Calculated properties

bare InP(110), reaction Zn(C2H5)2(g) → ZnC2H5* + C2H5* (dissociative adsorption; ZnC2H5 goes to the P atom and C2H5 to the In atom) at two top atoms that face each other across a trough (bare In and bare P), computational cell spanning 1.47 nm^2 by r2SCAN+rVV10 (remark: its k-points omit Γ, so the gap may be too wide) => computed gap of the thin slab with its surface states (before the step) 1.96 eV, computed gap of the thin slab with its surface states (at the transition state) 1.94 eV, computed gap of the thin slab with its surface states (with the products adsorbed) 1.87 eV
the reaction MoHCp2* → MoCp2* + H* on Si-terminated Mo5Si3(110) by harmonic transition-state theory on optB88-vdW//rev-vdW-DF2 (remark: the same calculation in rev-vdW-DF2 missed its lab check on barriers) => log10 of the forward rate constant in s⁻¹ (200 °C) 7.6, log10 of the forward rate constant in s⁻¹ (300 °C) 8.6, log10 of the forward rate constant in s⁻¹ (400 °C) 9.3, log10 of the backward rate constant in s⁻¹ (300 °C, per site at unit coverages) 3.2
near-interface O vacancy in Al2O3/Si(001), 5.3 Å into the amorphous Al2O3 from interface 2, the lower (001) face of Si against Al2O3, at a site bonded to 3 Al, Fermi level at the VBM of Si, against O2 molecules by HISS (remark: one site in one model; includes a wider rearrangement of the stack; not converged with the cell's size; a lower structure may be missing; not checked against measurements) => formation energy (charge +2) 4.65 eV
w-AlN, Fe_Al, charge -1, spin 2, about Cs symmetry, nucleus: Al with 4 N at 1.84 to 1.91 Å, 3.09 Å from the atom with the most spin by r2SCAN on HSE06 geometries (remark: the isotropic part lacks core polarization) => isotropic ²⁷Al hyperfine coupling a 2.27 MHz, axial ²⁷Al hyperfine coupling b (A∥ = a + 2b) 0.62 MHz
monoclinic ZrO2 in P2_1/c, no. 14, Tc_Zr, q = -3, S = 1, approximate C1 symmetry by DFT-HSE06 (remark: this charge is never the stable one; the ground state is unsure) => net spin on all the O atoms 0.28 electrons, net spin on all the Tc atoms 1.87 electrons, net spin on all the Zr atoms -0.15 electrons
Nb4N3 in I4/mmm, no. 139, Cr_i by RPBE on r2SCAN geometries (remark: not checked against measurements) => solution energy (against bulk Cr) 4.89 eV
C in Fd-3m, no. 227, Cu interstitial at the (111) intrinsic stacking fault, charge state +1, relative to its most stable bulk site by r2SCAN (VASP) (remark: not checked against measurements) => site energy (1.1 Å from the fault's middle, beside 6 C) -1.180 eV, site energy (2.6 Å from the fault's middle, beside 6 C) 0.069 eV, site energy (2.9 Å from the fault's middle, beside 10 C) 0.043 eV, site energy (3.3 Å from the fault's middle, beside 10 C) 0.000 eV, site energy (5.0 Å from the fault's middle, beside 10 C) 0.022 eV, site energy (9.4 Å from the fault's middle, beside 10 C) 0.019 eV
amorphous SiBCN with 8% H (modelled as Si28B24N54C8H10), reaction B-N + HBr → B-Br + H-N of one molecule with one B-N bond, at one 1.43 Å bond picked as typical, with the attacked B bonded to 2 N and 1 C, and the leaving N to 2 B and 1 Si at angles of 107° and 120° to the bond by r2SCAN+rVV10 (remark: the glass is a bond-switching model; this glass's gap and easiest reactions may be those of defects; the highest of 2 saddles; the attacked bond doesn't fully break) => computed gap of the cell at Γ (at the transition state) 2.31 eV
aqueous [RhCl(OH)(H2O)4]⁺, octahedral, singlet by B3LYP-D4/C-PCM with 12 explicit outer waters => mean bond length from Rh to Cl 2.350 Å, mean bond length from Rh to hydroxide 2.011 Å, mean bond length from Rh to water 2.076 Å, number of hydrogen bonds donated to the outer waters 8, number of hydrogen bonds accepted from the outer waters 5
MgZnSe2 in P-4m2, no. 115, Ta_Mg, ordered alloy, at the chemical-potential limit that minimizes the defect formation energy, μ_Ta = -0.11 eV and μ_Mg = -1.5 eV referenced to the elements by r2SCAN+rVV10 with HSE06 band edges (remark: the defect may not keep this charge in a larger cell; not checked against measurements) => formation energy with Fermi level at valence band top (charge -2) 9.61 eV
α-cristobalite SiO2(101) with 4.9 single silanols per nm², band of the Si-O stretch of OH bonded to Si (mixed with the bend of OH bonded to Si; motion of the slab's own bonds; the lower in wavenumber of 2 such; 2 modes per cell) at the reacting site before the step B-O-H* + HfCl4 → B-O-HfCl3* + HCl (earlier: BCl3 binds at O-H and loses Cl as HCl, then H2O replaces the grafted group's Cl with OH, releasing HCl (twice)), 1.6 nm² cell by DFT-PBEsol (remark: such values missed their lab check in r2SCAN+rVV10) => harmonic wavenumber (intensity-weighted mean) 897 cm-1
GaN(10-10) surface with each top-layer Ga capped by one NH2 and each top-layer N by one H, band of the umbrella of CH3 bonded to Si (3 modes per cell) at the reacting site after the step N-H* + SiMe3(NMe2) → N-SiMe3* + HNMe2, slab model with a cell area of 1.0 nm² by r2SCAN+rVV10 (remark: the product may have lower forms) => harmonic wavenumber of the band's lowest mode 1259 cm-1, harmonic wavenumber of the band's highest mode 1271 cm-1
a-In–Ga–Zn–O with cation ratio In:Ga:Zn = 1:4:1, O atom (bonded to 3 Ga at 1.84 to 2.13 Å), non-defective cell, melt-quench realization 8 by r2SCAN with semicore states (remark: such values missed their lab check; a learned potential made the glass) => quadrupole coupling C_Q of ¹⁷O 6.05 MHz
amorphous In-Zn-O with In:Zn = 1:2, In atom (bonded to 6 O at 2.09 to 2.38 Å), non-defective cell, melt-quench realization 4 by r2SCAN with semicore states (remark: such values missed their lab check, which had only other elements; a learned potential made the glass) => quadrupole coupling C_Q of ¹¹⁵In 235 MHz
bilayer of GaSe-type GaInS2 (S-Ga-In-S from the bottom) on PtSe2 midway between AbC AbbA and AbC BccB stacking, anion positions in capital letters, lowest plane first, strained to remove the lattice mismatch by rev-vdW-DF2 (remark: not checked against measurements) => electrostatic potential step (vacuum above minus below) -266.4 mV
amorphous Ga2O3, O atom (bonded to 3 Ga; 3.25 Å from the defect) at an O vacancy holding one H (charge +1; as H on metal; the missing O was bonded to 3 Ga; nearest metals Ga at 1.9 Å, Ga at 2.2 Å, Ga at 2.6 Å, Ga at 2.7 Å and Ga at 2.9 Å) by HSE06 on r2SCAN geometries (remark: such values missed their lab check; a learned potential made the glass) => quadrupole coupling C_Q of ¹⁷O 5.97 MHz
crystalline InGaZnO4 (R3m) at a substitutional Lu doping level of 1.4×10²¹/cm³ (Zn-site fraction 11.1%), layered Ga/Zn ordering, periodically repeated neutral impurities, r2SCAN lattice of the pure host crystal, spin-orbit coupling not included by LAK on r2SCAN geometries (remark: the same calculation in HSE06 missed its lab check) => Fermi level above the valence band edge 3.451 eV, rise of the absorption edge 1.484 eV, optical effective mass of the electrons 0.468 m_e, unscreened plasma energy 2.00 eV
cubic SrTiO3 (Pm-3m) with a 3.7% Ge fraction on the Ti sublattice (6.2×10²⁰ cm⁻³), neutral dopants in a periodic supercell, undoped r2SCAN lattice parameters, without SOC by LAK on r2SCAN geometries (remark: not checked against measurements) => dopant scattering potential for electrons (rms matrix element times cell volume, between states 0.54 Å⁻¹ apart and 0.04 eV from the band edge) 42 eV Å³
clean Rh(111), surface Rh atom (bonded to 9 Rh, and to 2 C of the adsorbate; 0.2 Å above the adsorbate-free surface's top heavy atom) beside the adsorbed product of the step Cu(acac)2 → Cu(acac)* + acac*, adsorbed at an areal density of 1.01/nm² by r2SCAN on r2SCAN+rVV10 geometries (remark: the product may have lower forms) => Bader charge of Rh (ground state) 0.04 e, Bader charge of Rh (with the core hole, counting its charge) -0.07 e
monoclinic HfO2 in P2_1/c, no. 14, C_O–Ti_Hf pair, charge +1, spin 1/2, on the O site with 3 Hf at a mean 2.08 Å, about C1 symmetry, nucleus: O with 1 C at 1.39 Å, 1 Ti at 2.06 Å and 2 Hf at 2.34 to 2.56 Å, 1.39 Å from the atom with the most spin by DD-PBE0 on HSE06 geometries (remark: this charge is never the stable one) => isotropic ¹⁷O hyperfine coupling a -13.8 MHz, axial ¹⁷O hyperfine coupling b (A∥ = a + 2b) -18.1 MHz, quadrupole coupling eQVzz/h of ¹⁷O -6.93 MHz, net spin on the atom (in its Voronoi cell) 0.110 electrons
reaction MoOCl4(g) + 3 HCOOH(g) → Mo(s) + 3 CO2(g) + 4 HCl(g) + H2O(g) by r2SCAN+rVV10//rev-vdW-DF2 (remark: this method missed its lab check, putting depositions too far uphill) => electronic reaction energy 0.90 eV, reaction free energy with each gas at 1 bar (200 °C) -1.88 eV, reaction free energy with each gas at 1 bar (300 °C) -2.38 eV, reaction free energy with each gas at 1 bar (400 °C) -2.89 eV
ceria (CeO2) in Fm-3m, no. 225, Pd_i by DFT-HSE06 (remark: a lower state may be missing; a further charge may be stable; this method missed its lab check) => highest stable charge 4 e, lowest stable charge -1 e
reaction AlH(CH3)2* → AlH(CH3)* + CH3* on Al/Sc-terminated Al3Sc(111) precovered with 8.6 Cl per nm², periodic surface cell of 1.16 square nanometres by RPBE//rev-vdW-DF2 (remark: any barrier to entering the layer is left out) => energy of the transition state relative to the gas-phase reactant 1.30 eV
attack of aqueous F⁻, accompanied by NH4⁺, on SiGe (modeled by the Ge(OH)3-SiH3 cluster) with rupture of the Ge–Si bond, extra explicit H2O: 3, etchant: 1 mol/L, preassociated, mechanism: associative by PBE0-D3(BJ)/SMD//B3LYP-D4 (remark: this method missed its lab check) => Gibbs energy of the reactant complex relative to the separated reactants (25 °C) 11.5 kJ/mol, Gibbs energy of the first transition state relative to the separated reactants (Ge-F forms, 25 °C) 29.9 kJ/mol, Gibbs energy of the intermediate relative to the separated reactants (adduct, 25 °C) 25.7 kJ/mol, Gibbs energy of the second transition state relative to the separated reactants (Ge-Si breaks and H transfer, 25 °C) 147.3 kJ/mol, Gibbs energy of the product complex relative to the separated reactants (25 °C) 13.2 kJ/mol
amorphous In-Ga-O with In:Ga = 3:1, In atom (bonded to 6 O; 3.33 Å from the defect) at interstitial H (charge -1; as H on metal; nearest metals In at 1.8 Å, In at 1.9 Å, In at 2.9 Å, In at 3.2 Å and In at 3.3 Å) by DFT-r2SCAN (remark: such values missed their lab check, which had only other elements; a learned potential made the glass; usually not the lowest form at this charge) => quadrupole coupling C_Q of ¹¹⁵In 122 MHz, field-gradient asymmetry η 0.68
H diffusion toward the bulk at the Ru(10-10) surface, 10.1 H/nm² (7/cell), weakest-bound adatom, surface → subsurface (≤ 2.15 Å deep), most stable site of each, rest on the surface by rev-vdW-DF2 (remark: not checked against measurements) => overall barrier (without zero-point energy) 1.04 eV, zero-point correction to the barrier 0.04 eV, rate prefactor (300 °C) 7.8e+12 s⁻¹
ZB GaAs, Ag_Ga, μ_tot(q = 0) = 2 μB, μ_tot(q = -1) = 1 μB by DFT-r2SCAN (remark: the carrier changes its orbital on the way; from an extrapolated curve; such barriers missed their lab check, and real ones can be far lower) => classical capture barrier from the configuration-coordinate curves (hole capture at charge -1) 0.13 eV
reactant complex of the gas-phase abstraction Rh(EtCp)(chd) + OH → Rh(cyclo[CH2CHCHCHCHCH])(EtCp) + H2O, doublet; chd: 1,3-cyclohexadiene by PBE0-D3(BJ)//ωB97X-D3(BJ) (remark: not checked against measurements) => enthalpy at 298 K relative to the separated reactants -123.6 kJ/mol
Ni2Al3 in P-3m1, no. 164, randomly located oxygen interstitial defects (O_i), 6.0 per 100 lattice sites, begun near sites of Ni, with those atoms pushed between the sites instead, atoms at rest, averaged over directions by PBEsol + Kubo-Greenwood (remark: not checked against measurements; not fully relaxed) => residual resistivity 105 μΩ cm, residual resistivity per defect concentration 18 μΩ cm per % of sites
vacancy on an N site with O incorporated, near the interface of SiO2 on Si3N4, a-Si3N4 side of interface 1, d = 0.7 Å by HISS (remark: one site in one model; the defect moves or rebonds away from this site; not checked against measurements) => binding energy (positive if bound) relative to a free O atom (charge +1 before and after) 7.99 eV, binding energy (positive if bound) relative to a free O atom (Fermi level at the VBM of amorphous Si3N4) 7.99 eV, binding energy (positive if bound) relative to a free O atom (Fermi level at mid-gap of amorphous Si3N4) 7.99 eV
molybdenite (MoS2) in P6_3/mmc, no. 194, C_S–F_S pair, 2H polytype, at the measured lattice, charge -1, Cs symmetry, local vibrational mode: the highest of 4 by RPBE => harmonic wavenumber 703 cm-1
Ge dangling bond with O_3 back-bonding and an added H, near the GeO2-on-Ge(111) interface, a-GeO2 side of interface 2, d = 5.9 Å by DFT-r2SCAN (remark: one site in one model; its depth differs with its charge; a lower structure may be missing; not checked against measurements) => passivation reaction energy (negative if exothermic) exchanging atoms with H2 molecules (Fermi level at mid-gap of Ge) -1.28 eV